[B2GP-PLYP-D3(BJ)//ωB97X-D3(BJ)] gaseous TaBr2, name: tantalum dibromide (remark: the doublet is spin-contaminated, so the true gap may differ much; a ground state's spin is unsure): change in electronic energy from quartet to doublet = 0.15 eV
[PBE0-D3(BJ)//ωB97X-D3(BJ)] gaseous Mo(NMe2)3, name: tris(dimethylamido)molybdenum: change in electronic energy from quartet to doublet = 0.62 eV
[ωB97M-V//ωB97X-D3(BJ)] gaseous Nb(NMe2)2, name: bis(dimethylamido)niobium (remark: the doublet is spin-contaminated, so the true gap may differ much): change in electronic energy from quartet to doublet = 0.22 eV
[PBE0-D3(BJ)//ωB97X-D3(BJ)] gaseous Ti(OMe), name: methoxotitanium (remark: the doublet is spin-contaminated, so the true gap may differ much; a ground state's spin is unsure): change in electronic energy from quartet to doublet = 0.20 eV